Within r2SCAN+rVV10 on rescaled rev-vdW-DF2 geometries, Hf-for-Si substitution at one site in the top plane of the Si-terminated hexagonal MoSi2(10-11) surface (remark: the same calculation in rev-vdW-DF2 missed its lab check on pure metals) is found to have a formation energy of substitutional Hf on the Si site (referenced to the elemental solids) of -0.13 eV and a seg. energy (ref. like site at depth 4.5 Å, negative favors this site) of -1.56 eV.